{"compound": "VO2F", "space_group": "Pmm2", "method": "r2SCAN+U", "high-frequency relative permittivity": 3.97, "min. optical phonon freq. [cm^-1]": 86, "frequency of the highest optical mode at the Γ point (LO–TO splitting included) [cm^-1]": 1119, "refractive index for light polarised along the slowest principal axis": 2.48, "largest principal component of the Born dynamical charge on vanadium [e]": 9.17}
{"compound": "SrCaMg4BiSb3", "space_group": "P3m1, No. 156", "method": "r²SCAN", "mass density [g cm⁻³]": 4.45, "energy above the convex hull of competing phases [meV atom⁻¹]": 3, "cohesive energy per atom [eV/atom]": 2.93}
{"compound": "AgScTeSe", "space_group": "P3m1, No. 156", "method": "r2SCAN+rVV10", "modulus of rigidity [GPa]": 18, "E [GPa]": 49}
{"compound": "BaScSb2", "space_group": "P21/c", "system": "(210) surface", "method": "r2SCAN+rVV10", "WF [eV]": 3.90}